DFT results

Y₄PtAl₃ (Pmm2) / r2SCAN / formation energy -0.68 eV/atom